Calculated properties

gallium nitride (GaN), F-Al pair (F<sub>N</sub>–Al<sub>Ga</sub>), charge +1, spin 1/2, about Cs symmetry, nucleus: N with 4 Ga at 1.91 to 1.97 Å, 3.75 Å from the atom with the most spin, mean of 2 alike by r2SCAN on HSE06 geometries (remark: this charge is never the stable one; in a test radical the isotropic part was over 25% off the all-electron value) -> isotropic ¹⁴N hyperfine coupling a 11.1 MHz, axial ¹⁴N hyperfine coupling b (A∥ = a + 2b) 1.20 MHz
aluminum nitride (AlN), Mg-C pair (Mg<sub>Al</sub>–C<sub>N</sub>), charge 0, spin 1, about Cs symmetry, nucleus: N with 3 Al at 1.84 to 1.87 Å and 1 Mg at 1.99 Å, 3.33 Å from the atom with the most spin, mean of 2 alike by PBEsol on HSE06 geometries (remark: the ground state is unsure) -> isotropic ¹⁴N hyperfine coupling a 1.34 MHz, axial ¹⁴N hyperfine coupling b (A∥ = a + 2b) 1.50 MHz, quadrupole coupling eQVzz/h of ¹⁴N -0.32 MHz, net spin on the atom (in its Voronoi cell) 0.059 electrons